{"compound": "adsorbed CH3Cl on silicon-terminated MoSi2(10-11) (hexagonal polymorph)", "method": "optB88-vdW//rev-vdW-DF2", "remark": "the same calculation in rev-vdW-DF2 missed its lab check on binding energies", "adsorption free energy in the harmonic approximation at 200 °C and 10 Pa [eV]": 0.61, "adsorption free energy in the harmonic approximation at 300 °C and 10 Pa [eV]": 0.81, "adsorption free energy in the harmonic approximation at 400 °C and 10 Pa [eV]": 1.01}
{"compound": "atomic Cl adsorbed on Mo(111)", "method": "RPBE//rev-vdW-DF2", "remark": "the same calculation in rev-vdW-DF2 missed its lab check on binding energies", "adsorption free energy in the harmonic approximation at 200 °C and 10 Pa [eV]": -2.94, "adsorption free energy in the harmonic approximation at 300 °C and 10 Pa [eV]": -2.75, "adsorption free energy in the harmonic approximation at 400 °C and 10 Pa [eV]": -2.55}
{"compound": "Ru(C6H6)(chd) adsorbed on Ru(10-11)", "system": "chd: 1,3-cyclohexadiene", "method": "optB88-vdW//rev-vdW-DF2", "remark": "the same calculation in rev-vdW-DF2 missed its lab check on binding energies", "adsorption free energy in the harmonic approximation at 200 °C and 10 Pa [eV]": -0.51, "adsorption free energy in the harmonic approximation at 300 °C and 10 Pa [eV]": -0.22, "adsorption free energy in the harmonic approximation at 400 °C and 10 Pa [eV]": 0.06}